perovskite BaZrO3 with 6 Zr replaced by Sn in a supercell of 8 formula units, one SQS supercell relaxed to zero stress, P4/mmm symmetry | r2SCAN+rVV10 (remark: not checked against measurements) | mean bond length of Ba 2.927 Å | shortest bond of Ba 2.897 Å | effective coordination number of Ba 12.0 | largest displacement of Ba from its ideal site 0.03 Å | mean bond length of Sn 2.064 Å | shortest bond of Sn 2.044 Å